Computed values

tetragonal SnInKCl4 [I4mm, #107] was studied in r²SCAN+rVV10, where its volume equals 33.4 Å³ per atom. monoclinic NiCo2Ca4C5 [C2/m, #12] was studied in DFT-r2SCAN, where its volume equals 15.5 Å³ per atom. orthorhombic PdNa3H4 [Pmn2_1, #31] was studied in DFT-r2SCAN, where its volume equals 13.1 Å³ per atom. trigonal Sn3As2S6 [P-3, #147] was studied in r²SCAN+rVV10, where its volume equals 24.9 Å³ per atom.